Simulation summary

DFT-HSE06 run on cubic beryllium oxide (BeO) (space group Pm-3n), neutral Be vacancy, cell size N_atoms = 48 finished: mean outward NN displacement Δr around the defect = 0.151 Å, largest host-atom relaxation distance = 0.217 Å
RPA@r2SCAN run on cubic titanium telluride (Ti3Te) (space group Pm-3n) finished: E_form = -0.3 eV per atom